compound	functional	remark	result
H diffusion along the Σ5 (310)[001] symmetric tilt grain boundary in fcc Ag	DFT-r2SCAN	this method missed its lab check	H interstitial migration barrier along [001] 0.09 eV; H interstitial migration barrier along [1-30] 0.17 eV
diffusion of H along the boundary of a Σ7 (321)[-111] symmetric tilt bicrystal of fcc Rh	DFT-r2SCAN	this method missed its lab check	H interstitial migration barrier along [-111] 0.14 eV; H interstitial migration barrier along [1-45] 0.25 eV